Crystal & Space group & Functional & Result \\
\hline
Sc$_3$ZnIn & Cmcm & r²SCAN & mean atomic volume 21.5 Å3/atom \\
Ca5MgTe6 & C2/m & r2SCAN+rVV10 & stiffness matrix element C$_{11}$ 78.1 GPa; stiffness matrix element C$_{12}$ 22.8 GPa; stiffness matrix element C$_{13}$ 28.4 GPa; stiffness matrix element C$_{22}$ 77.6 GPa; stiffness matrix element C$_{23}$ 28.1 GPa; stiffness matrix element C$_{33}$ 72.4 GPa \\
LiRhIn$_2$ & Fm$\bar{3}$m & r²SCAN & mean atomic volume 16.9 Å3/atom \\
Rb$_2$NbO$_2$F$_3$ & Pnma & HSE & calculated minimum direct energy gap 4.70 eV; calculated band gap including spin-orbit coupling 4.70 eV \\
FeGe$_4$P$_4$ & P1 & r²SCAN & bandgap pressure coefficient α$_P$ 17.1 meV/GPa; calculated volumetric deformation potential of the energy gap -1.77 eV; calculated change in the smallest direct energy gap per unit volumetric strain -3.16 eV; bulk modulus (K) 103 GPa \\
LaCu6Ga4 & P-6m2 & r²SCAN & interband ε$_2$ at 3 eV 11; interband ε$_2$ at 5 eV 8.0 \\
Y5RhGa2 & Pbam & r²SCAN & interband ε$_2$ at 3 eV 10; interband ε$_2$ at 5 eV 6.8 \\
CsBa2Co2F11 & I-4m2 & r2SCAN+U & separation of the two highest valence bands in the VBM spin channel 0.00 eV \\
Y3Co2Si7 & Amm2 & r²SCAN & R at λ = 450 nm 52 %; R at λ = 550 nm 55 %; R at λ = 633 nm 51 %; R at λ = 650 nm 51 % \\
RbPu$_2$Cl$_5$ & I4/mcm & r2SCAN+rVV10 & net magnetization 1.50 μB per atom \\
AlSiPS & P3m1 & r2SCAN+rVV10 & B/G 1.63; longitudinal sound velocity 5.42 km s⁻¹; speed of sound (transverse waves) 3.14 km s⁻¹; mean sound velocity v$_m$ 3.49 km s⁻¹; T$_D$ 374 K; κ$_{min}$ 0.85 W/m-K \\
Co2FeSe4 & C2/m & r²SCAN & average QTAIM charge of Co 0.57 e; average QTAIM charge of Fe 0.96 e; average QTAIM charge of Se -0.52 e \\